formula	system	method	remark	result
monoclinic ZrO<sub>2</sub>	ruthenium substitutional on zirconium, charge +2, spin 1, about C1 symmetry, nucleus: Zr with 7 O at 2.04 to 2.27 Å, 3.45 Å from the atom with the most spin	DD-PBE0 on HSE06 geometries	hardly checked against measurements for such a metal; the ground state is unsure; the isotropic part lacks core polarization	⁹¹Zr dipolar hyperfine term T (A∥ = a<sub>iso</sub> + 2T) -1.08 MHz
amorphous Ga-Zn-O with Ga:Zn = 1:2	O atom (bonded to 1 Ga and 2 Zn; to 1 Ga and 3 Zn without the defect; 2.14 Å from the defect) at an O vacancy (charge +2; the missing O was bonded to 3 Zn; nearest metals Zn at 1.8 Å, Zn at 1.9 Å, Ga at 3.0 Å, Ga at 3.1 Å and Ga at 3.2 Å)	HSE06 on r²SCAN geometries	such values missed their lab check; a learned potential made the glass; includes a lasting rearrangement of the glass	C_Q (e²qQ/h) of ¹⁷O 4.94 MHz
(0001)-oriented wurtzite AlN between short-circuited titanium-terminated TiN(111) electrodes	8 cation planes thick, rock-salt TiN strained to fit the film, abrupt single-domain model, with 2/3 N added for each outermost cation at its top interface, polarized toward the top interface, planes counted from the interface that the polarization points away from	r²SCAN+rVV10	not checked against measurements	DOS at the Fermi level in cation layer 7 0.00072 per eV per cation; DOS at the Fermi level in cation layer 8 0.0072 per eV per cation
amorphous In-Ga-O with In:Ga = 2:1	In atom (bonded to 6 O; 3.95 Å from the defect) at an O vacancy with one H 2.6 Å away (charge -1; as H on metal; the missing O was bonded to 2 In and 1 Ga; the metals nearest to the vacant site are In at 1.4 Å, In at 1.9 Å, Ga at 2.2 Å, In at 3.4 Å and In at 3.4 Å)	r²SCAN	not checked against measurements; a learned potential made the glass; metals trap two of the electrons, and in HSE06 such forms are almost never as stable as charge +1; without the cell's charged background, about 0.2 eV higher per unit of positive charge; with the core hole its sign may differ	initial-state In 1s core-level shift (CLS) from the mean In binding energy in the defect-free film -0.43 eV; ΔE<sub>B</sub>(In 1s, initial state) with respect to the same site in the defect-free cell -0.04 eV